Simulation summary

formula  space group  functional  remark  conduction-band effective mass [m₀]
CsRbPdH4  No. 47  r²SCAN+SOC  -  0.36
Sr6SnPbNF  No. 216  HSE06  -  0.07
RbLiSnCl6  No. 149  LDA  -  0.89
Y3Se2SF3  No. 155  PBEsol  -  0.29
HgAsOSe  C2  PBEsol  doubtful  0.82
MgBeCd4Se2Te4  No. 5  r2SCAN  -  0.13
NaICl2  No. 194  PBEsol+D3(BJ)  -  0.51
AlNbO4 (aluminum orthoniobate)  No. 216  BLYP  -  2.53